Computed values

We ran HSE06 on r²SCAN geometries on a Zn atom (bonded to 4 O; 3.62 Å from the defect) at an O vacancy (charge +2; the missing O was bonded to 4 Zn; nearest metals Zn at 1.7 Å, Zn at 2.4 Å, Zn at 2.7 Å, Zn at 2.9 Å and In at 3.1 Å) in amorphous ternary oxide containing indium and zinc in a mole ratio of 1 to 5 (remark: such values missed their lab check; a learned potential made the glass; includes a lasting rearrangement of the glass) and found that its quadrupole coupling C_Q of ⁶⁷Zn is 23.2 MHz.

We ran LAK on r²SCAN geometries on a Zn atom (bonded to 4 O; 3.38 Å from the defect) at an O vacancy holding one H (charge -1; as H on metal; the missing O was bonded to 2 In and 1 Zn; nearest metals Zn at 1.9 Å, In at 2.1 Å, In at 2.2 Å, Zn at 2.6 Å and Zn at 2.9 Å) in amorphous ternary oxide containing indium and zinc in a mole ratio of 1 to 3 (remark: such values missed their lab check; a learned potential made the glass; it may ionize in a larger cell; metals trap two of the electrons, and in HSE06 such forms are almost never as stable as charge +1) and found that its quadrupole coupling C_Q of ⁶⁷Zn is 49.4 MHz.